DFT results

oxygen vacancy in amorphous InGaZnO4, S4 (168-atom structural model) / HISS + transition-state theory with r2SCAN prefactors (remark: a learned potential made the glass; not checked against measurements) / log₁₀(D / cm² s⁻¹) in charge state +2 at 100 °C -23.9 / log₁₀(D / cm² s⁻¹) in charge state +2 at 200 °C -19.0